Computed values

Within RPBE, grain-boundary diffusion of P along the (11-23)[1-100] symmetric tilt boundary of hcp Ru (remark: the same calculation in r2SCAN missed its lab check) is found to have an E_a along [1-100], with any defect formation energy included of 0.87 eV, an E_a along [11-2-2], with any defect formation energy included of 1.74 eV, a change in diffusion activation energy from bulk to boundary (direction of lowest activation energy) of -2.49 eV and a difference between grain-boundary and bulk activation energies plus segregation energy (lowest-barrier direction) of -4.09 eV.